- CsSn2F5 (I4/mmm): PBEsol volume 18.7 Å³ per atom
- Al2BPAs2 (P3m1): LDA theoretical direct band gap 0.394 eV
- orthorhombic titanium tantalum germanide (TiTa$_{2}$Ge$_{6}$) (C222, orthorhombic): r²SCAN a-axis length 4.936 Å, b 8.574 Å, lattice parameter c 6.762 Å, calculated density 9.813 g/cc, average nearest-neighbor distance 2.655 Å, average distance between Ta and its 10 nearest neighbours 2.786 Å
- tetragonal Mg-Cu-Pb compound Mg$_{3}$Cu$_{2}$Pb (P4/mmm, tetragonal): LDA lowest q = 0 optical phonon frequency ν$_{opt}$ (minus sign if imaginary) 43.56 1/cm
- YHSe2 (P21/m): HSE06+D3 theoretical E$_{g}$ 2.61 eV
- monoclinic BeCd$_{3}$SeTe$_{3}$ (Cm, monoclinic), on the lattice of BeZn3SeTe3: r²SCAN theoretical direct band gap 1.545 eV
- tetragonal Rh-Pt-Sn compound RhPt$_{2}$Sn (P4/mmm, tetragonal), -1.2% uniaxial strain along [110]: PET-OMat-S (machine-learned potential) (remark: without LO-TO splitting) highest phonon wavenumber at q = 0 (without LO–TO splitting) 190 1/cm
- Hf3ZrGe4Sb4 (I4mm), at 1 GPa: HSE06 theoretical E$_{g}$ 0.00 eV
- K2AuBi (Cmcm): r2SCAN+D3(BJ) static ε$_{r}$ 13.9
- tetragonal InAlPBi (P-4m2, tetragonal): r²SCAN formation energy from the elements -0.18 eV atom⁻¹
- monoclinic bismuth selenobromide (P2$_{1}$/m, monoclinic): rVV10 volume 32.4 Å³ per atom
- hexagonal hafnium niobium nitride (HfNb$_{5}$N$_{6}$) (P-6m2, hexagonal): MACE-MPA-0 (machine-learned potential) lowest q = 0 optical phonon frequency ν$_{opt}$ (minus sign if imaginary) 82.35 1/cm
- MAX-phase V$_{2}$GaC: LAK formation energy from the elements -0.57 eV atom⁻¹
- tetragonal magnesium platinum silicide (MgPtSi) (P4/nmm, tetragonal), on the lattice of MgNiSi: M06-SX DOS near E$_{F}$ (about ±0.2 eV) 0.244 states/eV per atom
- LiGaSe2 (I-42d): LDA orientationally averaged effective hole mass (harmonic average) 0.414 m₀, Hill shear modulus 17.67 GPa, E$_{Hill}$ 46.61 GPa, elastic tensor component C$_{11}$ 58.27 GPa, elastic tensor component C$_{12}$ 29.65 GPa
- trigonal S3 Se1 V1 W1 (P3m1, no. 156): SCAN+rVV10 formation energy from the elements -0.90 eV atom⁻¹